DFT results

With LAK, we obtain for orthorhombic TaNb₃C₂ (Pmc2₁) (remark: doubtful: it includes the strain energy of another functional's geometry) an excess enthalpy over a mechanical mixture of Pnma Nb₂C and Pnma Ta₂C of 8.111 meV atom⁻¹.

Calculations on orthorhombic TaNbC (Pmc2₁) with LAK (remark: doubtful: it includes the strain energy of another functional's geometry) yield an excess enthalpy over a mechanical mixture of Pnma Nb₂C and Pnma Ta₂C of 0.308 meV atom⁻¹.